Simulation summary

Q: What does HSE06 hybrid DFT give for a W(Ca) center in fluorite calcium fluoride (on 1 of 8 sublattice sites) (remark: doubtful: two programs disagree under PBEsol)?
A: The largest atomic spin magnetic moment is 2.376 Bohr magnetons.

Q: What does GGA-PBEsol give for the Br6CsMnY (11-20) surface (space group P312) (10.5 Å slab)?
A: The largest atomic spin magnetic moment is 4.454 Bohr magnetons.

Task: estimate the DFT-LDA result for a Hf(Mg) center (3-fold site) in low-pressure magnesium boron nitride (on 1 of 18 sublattice sites).
Answer: largest atomic spin magnetic moment 0.000 Bohr magnetons

Task: estimate the HSEsol result for Ti2Cr2GaS8 (space group Imm2).
Answer: largest atomic spin magnetic moment 2.912 Bohr magnetons

Task: estimate the HSE06 hybrid DFT result for the (001) surface of RbTiSe2 (space group C2/c) (11.0 Å film).
Answer: largest atomic spin magnetic moment 0.895 Bohr magnetons

Task: estimate the r2SCAN meta-GGA result for a Cl(S) center in Cs2PdS2 (space group Immm) (on 1 of 14 sublattice sites) (remark: doubtful: the cell's symmetry or starting geometry may have kept it from a lower structure).
Answer: largest atomic spin magnetic moment 0.282 Bohr magnetons

Q: What does LDA+U give for Cu2CoSiO5 (space group C2/m) (remark: doubtful)?
A: The largest atomic spin magnetic moment is 2.623 Bohr magnetons.

Q: What does vdW-DF2 give for the F4MgMn (001) surface (space group C2/c) (3.6 Å slab)?
A: The largest atomic spin magnetic moment is 4.541 Bohr magnetons.

Task: estimate the r2SCAN+rVV10 result for AgF11FeZr2 (space group C2/m).
Answer: largest atomic spin magnetic moment 3.570 Bohr magnetons

Task: estimate the GGA-PBEsol result for SmOF (space group Pnma).
Answer: largest atomic spin magnetic moment 4.939 Bohr magnetons

Task: estimate the AM05 result for CrH6K3 (space group Fm-3m).
Answer: largest atomic spin magnetic moment 2.944 Bohr magnetons

Task: estimate the HSE06 hybrid DFT result for BaCaFeO6Sr (space group F-43m).
Answer: largest atomic spin magnetic moment 2.630 Bohr magnetons